Calculated properties

Al6P5As (No. 21), Te at the As position (Te_As), 1/6 substitution by r2SCAN+D3(BJ)-ATM → calculated widest gap near the Fermi level 1.739 eV, calculated gap between filled and empty levels 0.000 eV
MnAl6 (Cmcm), Ga substituting for Mn, 1 in 4 by HSE → substitution energy 0.94 eV
MgCd2Cl6, sheet by HSEsol → ionization energy 8.90 eV
Sr3Au2Sn (110) surface (No. 123), slab thickness = 8.0 Å by GGA-PBEsol (remark: doubtful) → density of states within about 0.2 eV of the Fermi level 0.494 states/eV per atom
BaCaGa (No. 129), neutral Ca-on-Ba antisite defect (Ca_Ba), 24-atom cell, chemical potentials of the pure elements by DFT-LDA (remark: doubtful: it includes the strain energy of another functional's geometry) → formation energy 0.47 eV
NiAl2, (100) film, thickness ≈ 13 Å, indexed as {111} in the underlying cubic cell, Si substituted for the outermost Al by r²SCAN (remark: doubtful) → density of states within about 0.2 eV of the Fermi level 0.384 states/eV per atom
Rb2ZrClBr5 (I4mm), S substituting for Cl, 1 in 4 by DD-r2SCANH → net spin moment of the cell 1 μB, largest spin moment on one atom 0.512 μB
Sc2SiS (11-20) surface (No. 166), slab thickness = 3.7 Å by HSE (remark: doubtful: this k-mesh is coarse for a metal) → electron affinity 3.72 eV
Zr3Ta3Al2C4 (No. 156), neutral vacant Zr site (Va_Zr) (site 3 of 3), 36 atoms per supercell by r²SCAN → mean outward shift of the defect site's first shell of neighbours 0.074 Å, largest shift of a host atom 0.096 Å
rock-salt TaC (Fm-3m), Sc substituting for Ta, 1 in 27 by DFT-LDA → substitution energy -1.04 eV
CaZnGe (11-20) surface (No. 194), slab thickness = 6.4 Å by HSE (remark: doubtful) → density of states within about 0.2 eV of the Fermi level 0.265 states/eV per atom
In2CuMnS4 (No. 121), Re at the Mn position (Re_Mn), 1/4 substitution by GGA-PBEsol → substitution energy 2.79 eV
β-potassium borohydride (100) surface, slab thickness = 4.6 Å by HSE → calculated band gap 6.60 eV
melilite-type Be2Y2SiO7 (100) surface, slab thickness = 10.9 Å by HISS (remark: doubtful: it includes the strain energy of another functional's geometry) → surface energy 1.42 J/m²
MgTaIr2 (No. 123) by r²SCAN → density of states within about 0.2 eV of the Fermi level 0.510 states/eV per atom, mean Fermi velocity 6.175 10⁵ m/s
Sc4Pd2Ag (No. 166) by GGA-PBEsol (remark: without LO-TO splitting) → highest zone-center phonon 235 cm⁻¹
CaMgCu (010) surface (No. 14), slab thickness = 8.5 Å by r²SCAN → surface energy 0.77 J/m²
Pb7SSe5Te (Cm) by r2SCANh → calculated widest gap near the Fermi level 1.003 eV, calculated gap between filled and empty levels 1.003 eV
TaVCrC2 (R3m), (11-20) surface, 5.9 Å film by PET-OMat-S (machine-learned potential) → surface energy 2.96 J/m²
BaScAuTe3 (No. 11) by HSE → calculated band gap 0.78 eV
LaAu6Si2 (No. 123), neutral vacant Si site (Va_Si), 36-atom cell, chemical potentials of the pure elements by r²SCAN (remark: doubtful) → formation energy 1.00 eV
CoNi2Cu2Al5 (No. 99) by r²SCAN → density of states within about 0.4 eV of the Fermi level 0.307 states/eV per atom, spin polarisation near the Fermi level 0.59 %, largest spin moment on one atom 0.808 μB
Na2MnGeO4 (Pc), Sb substituting for Mn, 1 in 4 by GGA-PBEsol → substitution energy 2.56 eV
Y2SiS (101) surface (No. 141), slab thickness = 10.1 Å by MS-PBEl (remark: doubtful: it includes the strain energy of another functional's geometry) → surface energy 1.19 J/m²
tetragonal sodium borohydride (No. 137) by sX-LDA → calculated smallest direct gap 7.029 eV
Ta2MoCN2 (No. 6) by LAK → density of states within about 0.4 eV of the Fermi level 0.174 states/eV per atom
MgZn2Al2 (No. 139), Ni at the Zn position (Ni_Zn), 1/10 substitution by GGA-PBEsol → density of states within about 0.4 eV of the Fermi level 0.354 states/eV per atom
AlNbCN (P3m1), neutral Nb interstitial, 36-atom cell, from the pure elements by r2SCAN+SOC (remark: doubtful: it includes the strain energy of another functional's geometry) → formation energy 2.38 eV
ordered Ta0.5Nb0.5P (No. 7) by DFT-LDA (remark: doubtful: it includes the strain energy of another functional's geometry) → formation energy -1.07 eV per atom
Pb4SnS5 (110) surface (No. 87), slab thickness = 6.6 Å by HISS → ionization energy 4.62 eV
Ca3Pd2Sn3 (010) surface (No. 12), slab thickness = 11.5 Å by HSE12s → density of states within about 0.2 eV of the Fermi level 0.439 states/eV per atom
nickel metasilicate (001) surface (No. 15), slab thickness = 4.9 Å by PBEsol+SOC → largest spin moment on one atom 1.611 μB, largest orbital moment on one atom, in size 0.233 μB